Simulation summary

GGA-PBE run on C1b MnPtSb, neutral Pt monovacancy (VPt), 24-atom simulation cell finished: density of states N(E) averaged over approximately EF ± 0.4 eV = 0.349 states/eV per atom, electron spin polarization in an energy window around EF = 48.97 %, total spin moment ms of the cell = 32.45 μB, maximum site-projected spin moment = 3.925 μB
r2SCAN meta-GGA run on C40 VSi2 (space group P6222), (0001) surface, 4.2 Å film finished: WF = 4.4 eV; vs lab value: VSi2 (P6222): work function = 3.2 eV (298 K)
PBE+D3 run on trigonal InAlN2 (space group P3m1, no. 156), (11-20) facet, 8.3 Å thick film finished: E_vac − E_CBM = 4.3 eV
DFT-LDA run on rhombohedral IGZO (InGaZnO4) (space group R3m, no. 160), substitutional Cd on the Ga site (CdGa), sublattice concentration 1/4 finished: energy of substitution = 4.0 eV